Calculated properties

MoSTe, two-dimensional structure by HSE06 (remark: doubtful) → ionization potential (IP) 4.84 eV